Simulation summary

compound  space group  functional  result
Cr3P  No. 82  r2SCAN meta-GGA  Cr 3d orbital occupancy per atom 5.1; mean energy of the filled chromium 3d states measured from the Fermi level -2.25 eV; P 3p orbital occupancy per atom 3.8; mean energy of the filled phosphorus 3p states measured from the Fermi level -5.20 eV
Ti5Al2Sn  No. 139  r2SCAN meta-GGA  Ti 3d orbital occupancy per atom 3.0; mean energy of the filled titanium 3d states measured from the Fermi level -1.29 eV; Al 3p orbital occupancy per atom 2.5; mean energy of the filled aluminum 3p states measured from the Fermi level -2.92 eV; Sn 5s orbital occupancy per atom 1.3; mean energy of the filled tin 5s states measured from the Fermi level -8.35 eV
Y4RhGa3  No. 25  r2SCAN meta-GGA  Ga 4p orbital occupancy per atom 2.4; mean energy of the filled gallium 4p states measured from the Fermi level -1.94 eV
C11H12Cl2N2OS  No. 2  r2SCAN+rVV10  C 2p orbital occupancy per atom 2.7; C 2p-band center vs. VBM (occupied states) -5.19 eV; H 1s orbital occupancy per atom 0.7; H 1s-band center vs. VBM (occupied states) -5.66 eV; O 2p orbital occupancy per atom 4.6; O 2p-band center vs. VBM (occupied states) -3.98 eV
YMg2Al2  No. 139  r2SCAN meta-GGA  Y 4d orbital occupancy per atom 2.1; mean energy of the filled yttrium 4d states measured from the Fermi level -1.73 eV; Al 3p orbital occupancy per atom 3.0; mean energy of the filled aluminum 3p states measured from the Fermi level -2.20 eV
Ce2SbO2  I4/mmm  r2SCAN meta-GGA  Ce 5d orbital occupancy per atom 1.5; mean energy of the filled cerium 5d states measured from the Fermi level -4.17 eV; Ce 4f orbital occupancy per atom 1.1; mean energy of the filled cerium 4f states measured from the Fermi level -0.81 eV; Sb 5s orbital occupancy per atom 1.6; mean energy of the filled antimony 5s states measured from the Fermi level -8.67 eV
Fr2NaAlSb2  No. 72  r2SCAN+rVV10  Al 3p orbital occupancy per atom 2.0; Sb 5s orbital occupancy per atom 1.6; Sb 5s-band center vs. VBM (occupied states) -8.26 eV; Sb 5p orbital occupancy per atom 4.3; Sb 5p-band center vs. VBM (occupied states) -1.31 eV
Ca2NiRh4As3  P-4m2  r2SCAN meta-GGA  Ni 3d orbital occupancy per atom 8.8; mean energy of the filled nickel 3d states measured from the Fermi level -1.93 eV; Rh 4d orbital occupancy per atom 8.4; mean energy of the filled rhodium 4d states measured from the Fermi level -2.95 eV; As 4s orbital occupancy per atom 1.6; mean energy of the filled arsenic 4s states measured from the Fermi level -12.18 eV
La5MgIn4  No. 123  r2SCAN meta-GGA  In 5p orbital occupancy per atom 2.0; mean energy of the filled indium 5p states measured from the Fermi level -1.41 eV
RbCuHgSe2  No. 13  r2SCAN+rVV10  Rb 4p orbital occupancy per atom 6.0; Rb 4p-band center vs. VBM (occupied states) -11.14 eV; Cu 3d orbital occupancy per atom 9.8; Cu 3d-band center vs. VBM (occupied states) -1.66 eV; Hg 5d orbital occupancy per atom 10; Hg 5d-band center vs. VBM (occupied states) -6.85 eV
C6H6ClNO2  No. 14  r2SCAN+rVV10  N 2p orbital occupancy per atom 3.5; N 2p-band center vs. VBM (occupied states) -5.97 eV; Cl 3p orbital occupancy per atom 5.1; Cl 3p-band center vs. VBM (occupied states) -3.75 eV
V6Ge5  No. 72  r2SCAN meta-GGA  V 3d orbital occupancy per atom 4.0; mean energy of the filled vanadium 3d states measured from the Fermi level -1.87 eV; Ge 4s orbital occupancy per atom 1.4; mean energy of the filled germanium 4s states measured from the Fermi level -9.40 eV; Ge 4p orbital occupancy per atom 3.0; mean energy of the filled germanium 4p states measured from the Fermi level -3.76 eV
Pt5AgZn6  No. 65  r2SCAN meta-GGA  Pt 5d orbital occupancy per atom 9.3; mean energy of the filled platinum 5d states measured from the Fermi level -3.51 eV; Ag 4d orbital occupancy per atom 9.8; mean energy of the filled silver 4d states measured from the Fermi level -5.60 eV; Zn 3d orbital occupancy per atom 10; mean energy of the filled zinc 3d states measured from the Fermi level -7.60 eV
Tl2SnTe3  No. 62  r2SCAN+rVV10  Tl 6s orbital occupancy per atom 1.9; Tl 6s-band center vs. VBM (occupied states) -4.87 eV; Tl 6p orbital occupancy per atom 1.1; Sn 5s orbital occupancy per atom 1.4; Sn 5s-band center vs. VBM (occupied states) -7.86 eV; Sn 5p orbital occupancy per atom 2.2
LiAgCu2O2  Ibam  r2SCAN meta-GGA  Ag 4d orbital occupancy per atom 9.8; Ag 4d-band center vs. VBM (occupied states) -4.21 eV; Cu 3d orbital occupancy per atom 9.6; Cu 3d-band center vs. VBM (occupied states) -2.08 eV; O 2p orbital occupancy per atom 5.2; O 2p-band center vs. VBM (occupied states) -4.64 eV
Ag2FeO4  Fddd  r2SCAN+U  Ag 4d orbital occupancy per atom 9.3; mean energy of the filled silver 4d states measured from the Fermi level -3.87 eV; Fe 3d orbital occupancy per atom 5.7; mean energy of the filled iron 3d states measured from the Fermi level -5.59 eV; O 2p orbital occupancy per atom 5.0; mean energy of the filled oxygen 2p states measured from the Fermi level -3.32 eV
Ca2LuBiO6  No. 14  r2SCAN meta-GGA  Bi 6p orbital occupancy per atom 1.1; Bi 6p-band center vs. VBM (occupied states) -3.77 eV; O 2p orbital occupancy per atom 5.1; O 2p-band center vs. VBM (occupied states) -1.60 eV
BaCa2Ga2Al3  No. 194  r2SCAN meta-GGA  Al 3p orbital occupancy per atom 2.5; mean energy of the filled aluminum 3p states measured from the Fermi level -3.04 eV
LaPd4As2  No. 65  r2SCAN meta-GGA  La 5d orbital occupancy per atom 1.9; mean energy of the filled lanthanum 5d states measured from the Fermi level -2.99 eV; La 4f orbital occupancy per atom 0.2; mean energy of the filled lanthanum 4f states measured from the Fermi level -2.34 eV; Pd 4d orbital occupancy per atom 9.3; mean energy of the filled palladium 4d states measured from the Fermi level -3.00 eV
ReGa5  No. 64  r2SCAN meta-GGA  Re 5d orbital occupancy per atom 6.3; mean energy of the filled rhenium 5d states measured from the Fermi level -3.05 eV; Ga 4s orbital occupancy per atom 1.1; mean energy of the filled gallium 4s states measured from the Fermi level -6.63 eV; Ga 4p orbital occupancy per atom 1.9; mean energy of the filled gallium 4p states measured from the Fermi level -4.13 eV
Ca3MgZn  No. 221  r2SCAN meta-GGA  Zn 3d orbital occupancy per atom 10; mean energy of the filled zinc 3d states measured from the Fermi level -7.07 eV
LaC2AtO6  No. 15  r2SCAN meta-GGA  La 5d orbital occupancy per atom 1.0; La 5d-band center vs. VBM (occupied states) -4.64 eV; La 4f orbital occupancy per atom 0.2; La 4f-band center vs. VBM (occupied states) -3.23 eV; C 2p orbital occupancy per atom 1.4; C 2p-band center vs. VBM (occupied states) -6.62 eV
KV(HPO3)2  No. 36  r2SCAN+U  P 3p orbital occupancy per atom 1.5; P 3p-band center vs. VBM (occupied states) -6.95 eV; O 2p orbital occupancy per atom 5.1; O 2p-band center vs. VBM (occupied states) -4.45 eV
Cs3BAs2  No. 15  r2SCAN+rVV10  Cs 5p orbital occupancy per atom 6.0; Cs 5p-band center vs. VBM (occupied states) -9.11 eV; B 2p orbital occupancy per atom 2.5; As 4s orbital occupancy per atom 1.6; As 4s-band center vs. VBM (occupied states) -9.43 eV; As 4p orbital occupancy per atom 4.2